Calculated properties

transition-state theory on HSE06-D3(BJ)//r²SCAN+rVV10 run on Cl-covered Si(111), reaction SiCl2(g) + Cl* → SiCl3* (insertion in a surface bond) at a surface Si atom, 1.15 nm² cell (remark: not checked against measurements) finished: log10 of the rate constant in s⁻¹ from the adsorbed state at 800 °C = 6.8, log10 of the rate constant in s⁻¹ from the adsorbed state at 1000 °C = 7.4
transition-state theory on r²SCAN+rVV10 run on (100)-(2×1) Si0.5Ge0.5 with one H on each dimer atom, etch step (*Ge)2(*SiH)GeF + HF(g) + H2O(g) → (*Ge)2GeF2 + *SiH2 + H2O(g) (HF breaking the Ge-Si dimer bond, with H2O as the proton's relay), 1.22 nm² cell (remark: this method missed its lab check on barriers; one random arrangement of the alloy) finished: log10 of the rate constant (s⁻¹) from the adsorbed state at 25 °C = -11.7, log10 of the rate constant (s⁻¹) from the adsorbed state at 250 °C = -1.7, log10 of the rate constant (s⁻¹) from the adsorbed state at 600 °C = 3.7
transition-state theory on RPBE//r²SCAN+rVV10 run on hydroxylated low-cristobalite SiO2(101) with 4.9 non-geminal silanols per nm², etch step (*O)3SiF + HF(g) + H2O(g) → (*O)2SiF2 + *OH + H2O(g) (HF breaking the Si-O back bond, with H2O as the proton's relay), 1.63 nm² cell (remark: r2SCAN+rVV10 missed its lab check on barriers; a lower path may exist; the products lie above the transition state) finished: log10 of the rate constant (s⁻¹) from the adsorbed state at 25 °C = -18.7, log10 of the rate constant (s⁻¹) from the adsorbed state at 250 °C = -5.9, log10 of the rate constant (s⁻¹) from the adsorbed state at 600 °C = 0.9